| crystal | symmetry | case | theory | remark | Si 2p core-level shift relative to the perfect crystal [eV] |
|---|---|---|---|---|---|
| diamond cubic silicon | Fd-3m | Al–S complex (AlSi–SSi), charge +1, atom: Si with 3 Si at 2.35 to 2.37 Å and 1 S at 2.39 Å, 2.4 Å from the defect | HSE06 ΔSCF on r2SCAN geometries | such values missed their lab check; one k-point can split like atoms by about 0.3 eV; the frozen core may make Si's shifts 10 to 20% too large | 1.40 |